- TiTa2Nb2N5 (C2/m, no. 12), +1% biaxial strain in the (001) plane: PBE mean atomic volume 11 Å^3/atom